- adsorbate-free Ir(111), surface Ir atom (bonded to 9 Ir, and to C of the adsorbate; 0.1 Å above the adsorbate-free surface's top heavy atom) beside the adsorbed product of the step InMe3 → InMe2* + Me*, surface coverage 0.98 nm⁻²: r2SCAN ΔSCF on r2SCAN+rVV10 geometries (remark: its lab check passed, but had no case like this; the product may have lower forms) Ir 4f7/2 core-level binding energy (CLBE, Fermi-level reference, aligned to one measured peak) 60.49 eV, Ir 4f7/2 relative binding energy (substrate line set to zero) -0.32 eV, Ir 4f7/2 initial-state shift vs. the substrate line -0.42 eV, final-state (screening) contribution to the Ir 4f7/2 binding energy shift from the substrate line 0.10 eV